cubic BN by r2SCAN => mass density 3.50 g/cc, cohesive energy 6.81 eV atom⁻¹; vs lab value: density = 3.49 g/cm³ (cubic, polycrystal, compact pressed at 2440 C, no residual graphitic BN, water immersion), cohesive energy = 309 kcal/mol, or 6.7 eV per atom (cubic, four-coordinate structure)
Ti-Nb-Ni compound TiNbNi2 (R3m, rhombohedral) by r2SCAN => mass density 7.90 g/cc, E_hull (compound itself excluded from the hull) 35 meV/atom, cohesive energy 5.40 eV atom⁻¹, Fermi-level density of states 0.88 per eV per atom
palladium carbide (Pd3C2) (P31m, trigonal) by r2SCAN => mass density 8.58 g/cc, E_hull (compound itself excluded from the hull) 184 meV/atom, cohesive energy 5.32 eV atom⁻¹, Fermi-level density of states 0.83 per eV per atom
barium calcium germanide (Ba4CaGe) (P4/nmm, tetragonal) by r2SCAN => mass density 3.71 g/cc, cohesive energy 2.69 eV atom⁻¹